DFT results

orthorhombic Ni<sub>4</sub>AuZn<sub>3</sub> in Pmma | r²SCAN | absorption of a small sphere in water (400 to 700 nm) 20 μm²/μm³ | absorption of a small sphere in water (700 to 1350 nm) 5.0 μm²/μm³
monoclinic K<sub>2</sub>NaAgF<sub>4</sub> in P2/m | r²SCAN | electron density of states mass 0.61 m_e | effective density of conduction states at 300 K 1.2e+19 per cm³ | distance to the next conduction band 3.77 eV | hole mass 15 m_e | hole density of states mass 17 m_e | effective density of valence states at 300 K 1.7e+21 per cm³
tetragonal ZrCoRuSi<sub>2</sub> in I-4m2 | r²SCAN | elastic constant (C11) 321 GPa | elastic constant (C12) 144 GPa | elastic constant (C13) 131 GPa | elastic constant (C33) 339 GPa | elastic constant (C44) 101 GPa | elastic constant (C66) 133 GPa
W2Mo5 in R-3m | r²SCAN | volume 15.7 Å³/atom
tetragonal U<sub>2</sub>Rh<sub>2</sub>In in P4/mbm | r²SCAN | volume 21.1 Å³/atom
rhombohedral Mg<sub>4</sub>Rh<sub>2</sub>CuAu in R-3m | r²SCAN | nearest neighbours (Mg–Rh) 2.66 Å | nearest neighbours (Mg–Cu) 2.67 Å | nearest neighbours (Mg–Au) 2.73 Å
tetragonal FeCoPt<sub>2</sub> in I4/mmm | r²SCAN | plasma frequency 6.25 eV | rms Fermi velocity 6.82 ×10⁵ m/s | resistivity times mean free path 10.5 ×10⁻¹⁶ Ω m² | lowest plasma frequency 6.13 eV | highest plasma frequency 6.30 eV | resistivity times mean free path along best axis 10.3 ×10⁻¹⁶ Ω m²
tetragonal CrRh<sub>6</sub>Ga in P4/mmm | r²SCAN | formation energy -0.24 eV/atom